{"formula": "Ga2 O6 Si1 Sr1", "sg": "C2/c", "xc": "r2SCAN meta-GGA", "conduction-band effective mass at 3° from the c axis [m_0]": 0.38, "electron effective mass perpendicular to that direction [m_0]": 0.48}
{"formula": "Sr13Y6F43", "sg": "R3", "xc": "r2SCAN meta-GGA", "in-plane (ab) electron effective mass [m_0]": 1.0, "conduction-band effective mass along c [m_0]": 1.1}
{"formula": "F7 O5 V4", "sg": "P1", "xc": "r2SCAN+U", "conduction-band effective mass at 5° to the b direction [m_0]": 0.92, "effective mass m_n* for electrons 4° away from [10−1] [m_0]": 3.0}
{"formula": "copper manganese gallium sulfide (CuMnGaS4)", "sg": "P4122", "xc": "r2SCAN meta-GGA", "in-plane (ab) electron effective mass [m_0]": 4.9, "conduction-band effective mass along c [m_0]": 1.3}
{"formula": "lithium nickel iron oxide (Li5Ni4FeO10)", "sg": "C2/m", "xc": "r2SCAN+U", "effective mass of electrons along the crystallographic b axis [m_0]": 1.3, "m_e* along a [m_0]": 1.4, "effective mass of electrons along the ab-plane normal [m_0]": 32}
{"formula": "Gd1 Mo2 O9 Sb1", "sg": "C2/c", "xc": "r2SCAN meta-GGA", "effective mass m_n* for electrons 8° away from [10−1] [m_0]": 2.3, "effective mass m_n* for electrons 5° away from [101] [m_0]": 3.5, "effective mass of electrons along the crystallographic b axis [m_0]": 4.0}
{"formula": "Sr2Cu3O5", "sg": "Immm", "xc": "r2SCAN meta-GGA", "effective mass of electrons along the crystallographic b axis [m_0]": 1.5, "m_e* along a [m_0]": 5.3}
{"formula": "calcium gallium phosphide (Ca3Ga2P4)", "sg": "Pnnm", "xc": "r2SCAN meta-GGA", "conduction-band effective mass along c [m_0]": 0.14, "effective mass of electrons along the crystallographic b axis [m_0]": 1.5, "m_e* along a [m_0]": 2.3}
{"formula": "sodium lithium uranium selenide (Na3LiU3Se8)", "sg": "R-3m", "xc": "r2SCAN+rVV10", "in-plane (ab) electron effective mass [m_0]": 4.3}
{"formula": "Na3Eu(PO4)2", "sg": "C2/m", "xc": "r2SCAN meta-GGA", "m_e* along a [m_0]": 13, "effective mass of electrons along the crystallographic b axis [m_0]": 30}
{"formula": "lithium nickel tin oxide (Li4Ni3SnO8)", "sg": "C2/m", "xc": "r2SCAN+U", "m_e* at 7° from a [m_0]": 1.9, "electron effective mass m_e* at 7° from the (001) normal [m_0]": 4.1, "effective mass of electrons along the crystallographic b axis [m_0]": 5.9}
{"formula": "C4H6CdClN3O3S", "sg": "P-1", "xc": "r2SCAN+rVV10", "electron effective mass m_e* at 17° from the (001) normal [m_0]": 1.7, "m_e* at 22° from a [m_0]": 3.9, "conduction-band effective mass at 18° to the b direction [m_0]": 9.4}
{"formula": "calcium lead tin chloride (CaPbSn2Cl8)", "sg": "P-1", "xc": "r2SCAN+rVV10", "effective mass m_n* for electrons 21° away from [1−10] [m_0]": 0.86, "conduction-band effective mass at 18° from the c axis [m_0]": 1.2, "effective mass m_n* for electrons 19° away from [110] [m_0]": 2.1}
{"formula": "potassium rhodium sulfide (K2Rh3S4)", "sg": "Fmmm", "xc": "r2SCAN meta-GGA", "m_e* along a [m_0]": 2.1, "effective mass of electrons along the crystallographic b axis [m_0]": 3.9}
{"formula": "Cs2 Cu1 K2 Rb1 Sb2", "sg": "R-3m", "xc": "r2SCAN+rVV10", "in-plane (ab) electron effective mass [m_0]": 0.28, "conduction-band effective mass along c [m_0]": 0.20}
{"formula": "copper zinc fluoride (Cu2ZnF8)", "sg": "P4/mcc", "xc": "r2SCAN meta-GGA", "in-plane (ab) electron effective mass [m_0]": 6.5, "conduction-band effective mass along c [m_0]": 1.4}